* Ni₃O₄ (Fd3̄m, cubic): DFT (PBEsol) lowest Γ-point phonon frequency excluding acoustic modes (imaginary reported as negative) 176.3 cm⁻¹